DFT results

Formula; Symmetry; System; Theory; Remark; Result
NbIr3; #221; -; r2SCAN; -; near-Fermi-level density of states (DOS, window half-width ≈ 0.4 eV) 0.391 states/eV per atom
ScCu4ZnAl2; #123; neutral Cu-on-Sc antisite, simulation box of 32 atoms; HSE12s; -; near-Fermi-level density of states (DOS, window half-width ≈ 0.4 eV) 0.266 states/eV per atom
HfMn2Ga5; #12; substitutional Zr impurity at the Hf site, substituted fraction x = 1/4; r2SCAN+rVV10; -; "near-Fermi-level density of states (DOS, window half-width ≈ 0.4 eV) 0.342 states/eV per atom; electron spin polarization in an energy window around E_F -15.24 %; total spin magnetic moment of the cell 24.01 Bohr magnetons; largest local spin magnetic moment μ_spin 3.283 Bohr magnetons"
Ta2AlC MAX phase; P63/mmc; Cd substituting for Al, 1 in 8; LDA; -; near-Fermi-level density of states (DOS, window half-width ≈ 0.4 eV) 0.329 states/eV per atom
ordered Zr0.5Ti0.5Ge0.5Si1.5; #20; neutral Si-site vacancy (14-fold site), simulation box of 36 atoms; AM05; -; near-Fermi-level density of states (DOS, window half-width ≈ 0.4 eV) 0.460 states/eV per atom
L12 TiCo3; #221; substitutional Ge impurity at the Ti site, Ge doping level: 25%; optB86b-vdW; -; "near-Fermi-level density of states (DOS, window half-width ≈ 0.4 eV) 1.337 states/eV per atom; electron spin polarization in an energy window around E_F -48.37 %; total spin magnetic moment of the cell 10.58 Bohr magnetons; largest local spin magnetic moment μ_spin 1.015 Bohr magnetons"
Ba4ScBi3O12; Im-3m; In substituting for Bi, 1 in 6; PBEsol; doubtful: the cells may differ in a second way, such as a distortion that only some of them made, so their differences needn't come from the stated change; near-Fermi-level density of states (DOS, window half-width ≈ 0.4 eV) 0.088 states/eV per atom
SnPtS2Te2; #156; substitutional Br impurity at the S site (site 1 of 2), substituted fraction x = 1/8; r2SCAN+D3(BJ); -; near-Fermi-level density of states (DOS, window half-width ≈ 0.4 eV) 0.338 states/eV per atom
ordered Zr0.5Ti0.5VSi4; #1; neutral Si-site vacancy (next to 6 Si, 2 Ti, 2 V and 2 Zr), simulation box of 36 atoms; HSE06; -; near-Fermi-level density of states (DOS, window half-width ≈ 0.4 eV) 0.294 states/eV per atom
MnFe2Co2; P-1; -; r2SCAN; -; "near-Fermi-level density of states (DOS, window half-width ≈ 0.4 eV) 0.518 states/eV per atom; electron spin polarization in an energy window around E_F -26.82 %; largest local spin magnetic moment μ_spin 3.148 Bohr magnetons"
Zr4PdAg; P4/mmm; neutral Zr vacancy (12-fold site), 24-atom cell; MS-B86bl; -; near-Fermi-level density of states (DOS, window half-width ≈ 0.4 eV) 0.838 states/eV per atom
CoPdSi; #129; neutral Si-site vacancy, simulation box of 24 atoms; LDA; -; "near-Fermi-level density of states (DOS, window half-width ≈ 0.4 eV) 0.911 states/eV per atom; electron spin polarization in an energy window around E_F -29.98 %; total spin magnetic moment of the cell 4.785 Bohr magnetons; largest local spin magnetic moment μ_spin 1.079 Bohr magnetons"